According to PET-MAD-S 1.6 (machine-learned potential), the neutral V_Ge defect in Si₂GeSn (I2₁2₁2₁) (32-atom cell, from the pure elements) has a formation enthalpy of 2.47 eV.

At the rVV10+SOC level, a sheet of MnS2 (R-3m) (1 layer) shows a magnetization M of 0.98 Bohr magnetons per atom.

According to DFT-HSE06, the Au_Ti defect in L12 TiPt₃ (Pm3̄m) (25% Au) has a density of states within about 0.4 eV of the Fermi energy of 0.477 states/eV per atom.

At the DFT-r2SCAN level, MgGa₂GeN₄ (I4̄2m) shows a unit-cell parameter a of 4.574 Å and a c of 8.814 Å.

According to DFT-HSE06, the Se_S defect in Cs₃KS₂ (P4̄m2) (1 in 8) has a unit-cell parameter a of 5.691 Å, a c of 8.044 Å, an average of the 8 shortest interatomic distances from the doping site of 3.541 Å and a per-atom volume change ΔV/V0 of 1.362 %.

According to DFT-r2SCAN, ScInN₂ (R3m) has a unit-cell parameter a of 3.246 Å and a c of 63.07 Å.

According to TM, the In_Ge defect (site 1 of 2) in LaGe₂TaO₈ (I4̄) (1 in 4) has a net magnetic moment of the simulation cell (spin only) of 1 Bohr magnetons and a largest local magnetic moment (spin contribution) of 0.511 Bohr magnetons.

According to DFT-HSE06, Zr3Ti4As4 (Immm) has a density of states within about 0.4 eV of the Fermi energy of 0.447 states/eV per atom.

At the HSE12s level, the (110) surface of CsCl2 (I4/mmm) (10.0 Å film) shows a theoretical smallest valence-to-conduction band gap at the same k-point of 4.161 eV.

At the DFT-HSE06 level, the (001) surface of iron metagermanate clinopyroxene (C2/c) (7.5 Å film) (remark: doubtful) shows a theoretical Eg of 1.54 eV.

According to PET-OMat-S+D3(BJ) (machine-learned potential), the Pb_Zn defect (site 1 of 2) in 4H-zinc sulphide (1 in 16) has a ΔE_sub of 2.06 eV.

At the r2SCAN-L level, the Li_Pt defect in L12 Pt₃Ag (16.7% Li) shows a density of states within about 0.4 eV of the Fermi energy of 0.638 states/eV per atom.

According to HSE12s, the neutral Auᵢ defect in Sr₂AuAl₇ (P4mm) (40-atom cell) has a density of states within about 0.4 eV of the Fermi energy of 0.268 states/eV per atom.

At the DFT-r2SCAN level, Mg₃HgTeSe₃ (R3m) (remark: doubtful) shows a mh* (harmonic average over directions) of 0.381 mₑ.

At the HSEsol+SOC level, Hf₃GaO (Cmcm) shows a theoretical Eg of 0.00 eV.

At the r2SCAN+rVV10 level, LaPt₄In (F4̄3m) shows a volume per atom of 18.8 Å³ per atom.

According to DFT-r2SCAN, the neutral V_Mo defect (next to 6 C) in CrMoCN (P3̄m1) (32-atom cell, from the pure elements) has a formation enthalpy of 3.85 eV.

According to DFT-r2SCAN, Sr₆TiO₈ (Fm3̄m) has a mh* (harmonic average over directions) of 1.336 mₑ.

According to SCAN+rVV10, the Ta_Y defect in LaY₂In₉ (P4/mmm) (1 in 4) (remark: doubtful: it includes the strain energy of another functional's geometry) has a ΔE_sub of 3.70 eV.

According to r2SCAN+SOC, Rh₂ZnIn₅ (P4₂/m) has a density of states within about 0.4 eV of the Fermi energy of 0.312 states/eV per atom.

According to DFT-PBEsol, Mg₂Zn₅Te₇ (Imm2) has a theoretical widest band gap in the vicinity of the Fermi level of 1.460 eV and a theoretical HOMO-LUMO energy gap ΔEHL of 1.460 eV.

According to r2SCAN+SOC, the Ge_Si defect in HfPtSi (Pnma) (1 in 8) has a ΔE_sub of 0.60 eV.

According to DFT-PBEsol, Y₂TiMnGa₂B (Cm) has a magnetization M of 0.16 Bohr magnetons per atom.

According to HSEsol, the neutral V_In defect (site 3 of 3) in Sc₃In₅ (Cmmm) (32-atom cell) has a density of states within about 0.4 eV of the Fermi energy of 0.497 states/eV per atom.

At the r2SCAN+D3(BJ)-ATM level, the neutral V_Y defect in Y₂Ir₃Ga (R3̄m) (24-atom cell, from the pure elements) shows a formation enthalpy of 3.05 eV.

According to DFT (LDA), the (010) surface of Y₂IrGe (P2₁/m) (8.2 Å film) (remark: doubtful: it includes the strain energy of another functional's geometry) has a surface energy σ of 1.51 J/m².

According to rev-vdW-DF2, Ca₂Rh₃NiGa₄ (P4̄m2) has a density of states within about 0.4 eV of the Fermi energy of 0.408 states/eV per atom.

At the DFT-PBEsol level, GdPd₂Ga₂Si (Cmmm) shows a density of states within about 0.4 eV of the Fermi energy of 0.416 states/eV per atom, a spin polarisation of the electronic states near the Fermi level of -30.34 %, a G_VRH of 63.54 GPa, an E_VRH of 164.1 GPa, a maximum zone-centre phonon frequency ω_max of the modelled cell of 345.3 cm⁻¹ and a largest local magnetic moment (spin contribution) of 6.975 Bohr magnetons.

According to DFT-r2SCAN, S substituting for O in Sc6Al2O (Fm-3m) (1 in 4) has a ΔE_sub of 3.29 eV.

At the r2SCAN+SOC level, the (100) surface of BaPt₂GeBi (P2₁/m) (14.3 Å film) shows a work function Φ of 3.58 eV.

According to DFT-HSE06, the (112̄0) surface of TaWMo₂C₄ (P3m1) (7.3 Å film) has a theoretical Eg of 0.00 eV.

At the DFT-HSE06 level, the (100) surface of Si2CGe (Fmm2) (5.2 Å film) shows a theoretical Eg of 0.74 eV.